First-principles data

harmonic transition-state theory on optB88-vdW//rev-vdW-DF2 gives CH3C(ads) → CH3(ads) + C(ads) on mixed-terminated (Si/Ti) Ti5Si3(0001) (remark: the same calculation in rev-vdW-DF2 missed its lab check on barriers; the program warned about an electronic state; the barrier may be far too high, as the top wasn't joined to the reactant; no saddle, as the path falls straight to the products) a log₁₀ of the forward rate constant k_f (s⁻¹) at 200 °C of 2.2, a log₁₀ of the forward rate constant k_f (s⁻¹) at 300 °C of 3.9 and a log₁₀ of the forward rate constant k_f (s⁻¹) at 400 °C of 5.1. HSE06 on r2SCAN+rVV10 geometries predicts that the antipolar Pbca phase of Hf0.5Zr0.5O2 with K substituted on 6.25% of the cation sites and 4.69% of the O sites vacant for charge compensation (σ = 0, single SQS configuration, Hf15Zr15K2O61) (remark: not checked against measurements; a more distorted form of the stress-free polar phase is lower) has a ΔE_HOMO relative to the polar Pca2_1 phase, aligned at the anions of -0.05 eV and a conduction band minimum relative to that of the polar Pca21 phase (aligned at the anions) of 0.08 eV. rev-vdW-DF2 gives SiH3 adsorbed on Si-terminated Mo3Si(110) precovered with 17.7 Mo per nm² (1.35 nm² of surface per periodic cell) (remark: an adsorbed state may be short-lived) a q_Bader(ads) of -0.50 e, a work-function difference between the surface with and without the adsorbate of 0.15 eV and a highest harmonic vibrational frequency of the adsorbate of 1717 cm^-1. HSE predicts that Ti on the Si site in sinoite (disilicon dinitride oxide) (total magnetization (μB): 0 for q = 0, 1 for q = -1) has a generalized coordinate change ΔQ, charge states 0/-1 of 1.69 amu^½ Å and a largest atom displacement on changing charge state, 0/-1 of 0.22 angstrom. r²SCAN gives Mo on Si's site at the C core of the Frank partial of vacancy type in SiC [P63mc] (4H polytype, Burgers vector 1/4[0001], line along ⟨11-20⟩, fault plane (0001), lowest core structure found, one defect per 12.3 Å of line) (remark: this method missed its lab check in Si) a defect–dislocation binding energy for q = 0, positive for attraction of 2.35 eV and a defect–dislocation binding energy for q = +1, positive for attraction of 2.25 eV. r2SCAN+rVV10 predicts that the reaction B(C2H5)3(g) + NH2* → NH(B(C2H5)2)* + C2H6(g) (exchange with a surface group; the two bonds swap partners) at a surface Al atom on otherwise H-covered AlN(0001) surface (H on three top atoms in four, a neighbouring Al bears H, 1.00 nm² cell) (remark: the surface rearranged as it relaxed) has a transition-state shift in the cell's outward dipole with respect to the surface before the reaction step of 0.12 e Å and a Δμ_⊥ per cell after the step vs. the surface before it (positive outward, any gas product removed) of 0.08 e Å. r²SCAN gives a free-standing 1.22 nm thick (100) film of Al1 Pt1 [P213] (10-atomic-layer slab, both surfaces Al/Pt-terminated and cut 0.92 Å above the next Al/Pt layer, ordered O adlayer on the top surface at 4.2 atoms/nm²) (remark: this method missed its lab check on elements' work functions) a mean work function φ (upper and lower surfaces) of 4.88 eV. HSE06 on r2SCAN geometries gives an O atom (bonded to 3 In; 3.11 Å from the defect) at an O vacancy holding one H (charge +1; as H on metal; the missing O was bonded to 3 In and 1 Zn; nearest metals In at 2.1 Å, In at 2.2 Å, In at 2.5 Å, Zn at 2.7 Å and In at 3.6 Å) in a-InZnO (In:Zn = 2:1) (remark: such values missed their lab check; a learned potential made the glass; includes a lasting rearrangement of the glass) a ¹⁷O quadrupole coupling constant (C_Q) of 4.38 MHz. r²SCAN gives Ir migration by the vacancy mechanism in PtAl2 [Fm-3m] (on Al's site, paired with a vacancy of Al) (remark: not checked against measurements; activation energies built on it missed their lab check) an activation energy for migration in three dimensions of 2.41 eV and a maximum saddle-point energy of the dopant-moving jumps, with the lowest dopant–vacancy pair as zero of 2.41 eV. r²SCAN predicts that an O atom (bonded to 3 Ga; 3.69 Å from the defect) (the lower in coupling of 2 such) at interstitial H (charge +1; as a hydroxyl; nearest metals Zn at 2.3 Å, Ga at 2.4 Å, Zn at 2.5 Å, Ga at 2.7 Å and Ga at 3.2 Å) in a-GaZnO (Ga:Zn = 2:1) (remark: such values missed their lab check; a learned potential made the glass; includes a lasting rearrangement of the glass) has a ¹⁷O quadrupole coupling constant (C_Q) of 4.94 MHz and an electric-field-gradient (EFG) asymmetry η of 0.09. DD-PBE0 on HSE06 geometries gives Bi on the Si site in beta-silicon nitride [P63/m] (charge -2, spin 1/2, about Cs symmetry, nucleus: Si with 4 N at 1.67 to 1.77 Å, 2.92 Å from the atom with the most spin, mean of 2 alike) (remark: the isotropic part lacks core polarization) an isotropic part of the ²⁹Si hyperfine tensor of -10.7 MHz and an anisotropic HF interaction constant b for ²⁹Si (defined by A∥ = a + 2b) of -0.74 MHz. r²SCAN gives the 24 In atoms in amorphous phase of In-Ga-Zn-O with 2:1:3 cation stoichiometry (defect-free, melt-quenched sample 6) (remark: such values missed their lab check, which had only other elements; a learned potential made the glass) a mean abs(C_Q) of In-115 over all sites of 204 MHz, an average absolute nuclear quadrupole coupling constant (C_Q) of ¹¹⁵In for the 7 sites with 5-fold oxygen coordination of 223 MHz and an average absolute nuclear quadrupole coupling constant (C_Q) of ¹¹⁵In for the 16 sites with 6-fold oxygen coordination of 187 MHz. r²SCAN gives a Zn atom (bonded to 4 O at 1.87 to 2.05 Å) in amorphous In-Ga-Zn oxide (In:Ga:Zn = 3:1:1) (defect-free, quenched sample 7) (remark: such values missed their lab check; a learned potential made the glass) a QCC C_Q for Zn-67 of -26.8 MHz and an electric-field-gradient (EFG) asymmetry η of 0.32. r2SCAN+rVV10 gives the P21/c monoclinic phase of HfO2 with Sc dopants at 12.5% of cation sites and charge-neutralizing O vacancies at 3.12% of sites (epitaxial constraint: polar phase (001), biaxial strain +2%, orientation of lowest energy for this phase, 1 SQS, Hf28Sc4O62) a mean bond length at Hf sites of 2.118 angstrom. PBEsol on r2SCAN geometries predicts that Ga diffusion via vacancies in titanium carbide (TiC) [Fm-3m] (substitutional on the C site, paired with V_C) (remark: the same calculation in r2SCAN missed its lab check) has a diffusion activation energy at constant vacancy concentration of 2.59 eV. r²SCAN predicts that an O atom (bonded to 4 Zn; 2.93 Å from the defect) at an O vacancy holding one H (charge +1; as H on metal; the missing O was bonded to 2 In and 2 Zn; nearest metals Zn at 1.9 Å, In at 2.3 Å, Zn at 2.6 Å, In at 2.7 Å and Zn at 3.1 Å) in a-InZnO (In:Zn = 1:2) (remark: such values missed their lab check; a learned potential made the glass) has a ¹⁷O quadrupole coupling constant (C_Q) of -3.67 MHz and an electric-field-gradient (EFG) asymmetry η of 0.72.